Simulation summary

hybrid DFT (HSE06) gives ScHfZr2 [P4/mmm] a density of states within about 0.2 eV of the Fermi energy of 1.227 states/eV per atom, an average vF of 2.944 10⁵ m/s, a shear modulus (VRH average) of 39.93 GPa, a Hill-averaged Young's modulus of 103.2 GPa, a C11 of 123.7 GPa and a C12 of 62.10 GPa.
DFT (PBEsol) gives Sr2LaCu [P4mm] a density of states within about 0.2 eV of the Fermi energy of 1.314 states/eV per atom, a shear modulus (VRH average) of 12.59 GPa, a Hill-averaged Young's modulus of 31.77 GPa, a C11 of 48.95 GPa, a C12 of 9.23 GPa and a C13 of 12.87 GPa.
DFT (r2SCAN) gives HgMn3Se3Te [P3m1] (remark: not the ground state) a calculated energy gap of 0.51 eV.
hybrid DFT (HSE06) gives barium gadolinium tantalum oxide [Fm-3m] a largest local magnetic moment (spin contribution) of 6.909 μ_B.
PET-OMat-S (machine-learned potential) gives Ti4RhAu7 [C2/m] an average volume per atom of 17.0 Å^3/atom.
hybrid DFT (HSE06) predicts that LaSnO [P4/nmm] has a formation energy per atom of -2.27 eV per atom.
DFT (r2SCAN) gives AlWCN [P3m1] a density of states within about 0.2 eV of the Fermi energy of 0.233 states/eV per atom, an average vF of 4.063 10⁵ m/s, a Drude ħω_p (rms average over x, y and z) of 3.008 eV, a Drude ħω_p (ab-plane component) of 3.039 eV, a Drude plasma frequency for light polarized along c of 2.946 eV and a (ρλ)_avg over directions of 24.30 10⁻¹⁶ Ω m².
DFT (LDA) predicts that WAl [P-1] (fixed WPt cell) has a density of states within about 0.4 eV of the Fermi energy of 0.506 states/eV per atom.